Computed values

We ran PET-OMAD-S (machine-learned potential) on As2 Ca1 Y2 (P4/mbm, #127) and found that its isotropic shear modulus μ (Hill approximation) is 50.22 GPa, its E$_{Hill}$ is 121.7 GPa, its elastic modulus C$_{11}$ is 136.1 GPa, its elastic modulus C$_{12}$ is 35.07 GPa, its elastic modulus C$_{13}$ is 37.39 GPa and its elastic modulus C$_{33}$ is 142.9 GPa.
We ran DFT-HSE06 on a (110)-oriented slab of Ag1 Cu1 La1 Y1 (about 8 Å thick) and found that its work function Φ is 3.07 eV.
We ran WC on HfSnGeSiO8 (Imm2) and found that its hole effective mass m$_h$* harmonically averaged over directions is 1.585 m₀.
We ran PET-MAD-S 1.6 (machine-learned potential) on La4 Po1 Te3 (Pm-3m, #221) and found that its volume per atom is 34.2 Å³/atom.
When La substituting for Y in delafossite YCuO2 (R-3m) (1 in 7) is calculated with DFT-r2SCAN, the substitutional energy is 0.60 eV.
We ran DFT-PBEsol on Te substituting for S (next to 1 Ag, 2 Cr and 1 Ti) in AgCrTiS4 (I212121) (1 in 16) and found that its net magnetic moment of the simulation cell (spin only) is 12 μ_B and its maximum site-projected spin moment is 2.659 μ_B.
We ran DFT (LDA) on Ca1 Ge2 Pd1 Pt1 (I-4m2, #119) (remark: doubtful: it includes the strain energy of another functional's geometry) and found that its heat of formation is -0.77 eV atom⁻¹.
When the (101) surface of MgTiAu4 (P4/mmm) (12.7 Å film) is calculated with DFT-HSE06, the work function Φ is 4.54 eV.
When Nb8 Sc1 (I4/mmm, #139) is calculated with DFT-r2SCAN, the lattice parameter a is 10.04 Å, the lattice parameter c is 3.319 Å, the crystallographic density D$_x$ is 7.822 g cm⁻³, the mean nearest-neighbour (NN) spacing is 2.789 Å and the avg. distance from Nb to its 8 NNs is 2.879 Å.
When the neutral $\mathrm{Au_{Mg}}$ defect in Au1 F5 Mg1 (P-1, #2) (28-atom cell) is calculated with DFT-r2SCAN, the theoretical widest gap in the density of states around E$_F$ is 0.979 eV and the theoretical HOMO-LUMO energy gap ΔE$_{HL}$ is 0.979 eV.
We ran DFT-HSE06 on the (001) surface of SrH4N2 (I41/amd) (8.2 Å film) and found that its electron affinity (EA) is 1.31 eV.
We ran MACE-MPA-0 (machine-learned potential) on Al substituting for Ge in Mg4Ir2GeSi (P-6m2) (1 in 4) and found that its substitutional energy is -0.44 eV.
We ran WC on the $\mathrm{Al_{Si}}$ defect in Cs2 H6 Si1 (Fm-3m, #225) (1 in 8) and found that its net magnetic moment of the simulation cell (spin only) is 1 μ_B and its maximum site-projected spin moment is 0.136 μ_B.
We ran DFT-PBEsol on Al1 Ba1 Ga3 (I4mm, #107) and found that its bulk modulus is 54 GPa.
When MnCo2Al (Fm-3m) is calculated with DFT-PBEsol (remark: doubtful: two programs disagree under PBEsol), the electronic DOS in a window of about ±0.4 eV centered on the Fermi energy is 0.710 states/eV per atom.
When the $\mathrm{Cl_{Te}}$ defect (3-fold site) in Rh5 Te8 (P-3m1, #164) (1 in 16) is calculated with DFT (LDA), the electronic DOS in a window of about ±0.4 eV centered on the Fermi energy is 0.553 states/eV per atom.
When the (001) Ag1 Au2 Cu2 Pd2 surface (C2/m, #12) (17.7 Å film) is calculated with BEEF-vdW, the surface energy per unit area is 1.17 J/m^2.
When CaIrP (I41md) is calculated with SevenNet-l3i5 (machine-learned potential), the bulk modulus is 112 GPa.
We ran DFT-r2SCAN on a neutral Ru vacancy (site 3 of 3) in Ru5Al6 (C2/m) (33-atom cell) and found that its mean outward NN displacement Δr around the defect is -0.014 Å and its maximum host-atom displacement Δr$_{max}$ is 0.052 Å.
We ran DFT-PBEsol on the (11-20) ordered Ga$_{0.8}$Al$_{0.2}$P$_{0.6}$As$_{0.4}$ surface (R3m, #160) (5.9 Å film) and found that its surface energy per unit area is 0.86 J/m^2.
We ran DFT-PBEsol on the (100) surface of K2NiF4-type Ca2SiO4 (I4/mmm) (8.9 Å film) and found that its E$_{vac}$ − E$_{VBM}$ is 4.16 eV.
We ran DFT-r2SCAN on Ge2 Pt4 Sr1 (P4$_2$/mnm, #136) and found that its electronic DOS in a window of about ±0.4 eV centered on the Fermi energy is 0.398 states/eV per atom.
We ran rSCAN on a neutral Al-on-Mo antisite in W3Mo3Al2 (R32) (32-atom cell, from the pure elements) (remark: doubtful: it includes the strain energy of another functional's geometry) and found that its ΔE$_f$ is 1.02 eV.
When the (101) Al5 Co1 Pd4 surface (P4/mmm, #123) (11.6 Å film) is calculated with DFT-PBEsol, the electronic DOS in a window of about ±0.2 eV centered on the Fermi energy is 0.410 states/eV per atom, the spin polarization around the Fermi energy is 3.21 % and the maximum site-projected spin moment is 0.245 μ_B.
We ran vdW-DF-cx on Ti3Se5Te (P31m) (remark: doubtful: it includes the strain energy of another functional's geometry) and found that its heat of formation is -1.14 eV atom⁻¹.
When the $\mathrm{Al_{Ga}}$ defect (site 3 of 3) in Ga3 Sr2 (C2/c, #15) (1 in 18) is calculated with DFT-HSE06, the electronic DOS in a window of about ±0.4 eV centered on the Fermi energy is 0.460 states/eV per atom.
When O1 S1 Sb2 Se1 (C2/m, #12) is calculated with DFT-r2SCAN, the conduction-band effective mass is 0.29 m₀.
We ran DFT-PBEsol on the (100) Co4 Ga3 Ta1 surface (I4/mmm, #139) (4.1 Å film) and found that its theoretical E$_{gap}$ is 0.00 eV.
When the (010) Ca1 Mg5 Se6 surface (C2/m, #12) (5.9 Å film) is calculated with DFT (LDA), the theoretical E$_{gap}$ is 0.00 eV.
When S5 Sc5 Si1 (C2/m, #12) is calculated with r2SCAN+D3(BJ), the heat of formation is -2.05 eV atom⁻¹.
We ran DFT-PBEsol on the neutral $\mathrm{V_{O}}$ defect (site 2 of 4) in Al1 Ga2 Li3 O6 (Cm, #8) (36-atom cell, from the pure elements) and found that its ΔE$_f$ is 2.98 eV.
When the (10-10) Au1 Co3 Sn2 surface (P-3m1, #164) (3.7 Å film) is calculated with DFT-HSE06 (remark: doubtful: it includes the strain energy of another functional's geometry), the surface energy per unit area is 0.48 J/m^2.